{"formula": "Ag2HfCl6", "case": "sheet", "xc": "r²SCAN", "a-axis length [Å]": 6.729, "thickness between the outermost atoms [Å]": 2.878}
{"formula": "Ga5AlAs2Sb4", "sg": "Pmm2", "case": "neutral As-on-Ga antisite (site 1 of 5), 24-atom cell", "xc": "WC", "net spin magnetisation per cell [Bohr magnetons]": 0.000, "largest local magnetic moment (spin contribution) [Bohr magnetons]": 0.000}
{"formula": "ordered Ba₀.₂₅Sr₀.₇₅O₂", "sg": "No. 71", "xc": "r2SCAN+D3(BJ)", "average volume per atom [Å³ per atom]": 14.5}
{"formula": "MgBi₂Te₄", "case": "atomically thin sheet", "xc": "HSE", "calculated widest gap in the density of states around EF [eV]": 1.585, "calculated energy gap between occupied and unoccupied states [eV]": 1.585}